Calculated properties

- wurtzite aluminum nitride (P6₃mc, no. 186), substitutional Zn on the Al site adjacent to substitutional Zr on the Al site (Zn_Al–Zr_Al), charge -1, spin 1/2, about Cs symmetry, nucleus: Al with 4 N at 1.84 to 1.90 Å, 3.26 Å from the atom with the most spin, mean of 2 alike: PBEsol on HSE06 geometries (remark: the isotropic part lacks core polarization) isotropic component of the aluminum-27 hyperfine interaction 15.3 MHz, ²⁷Al dipolar hyperfine coupling b (A∥ = a_iso + 2b) 1.22 MHz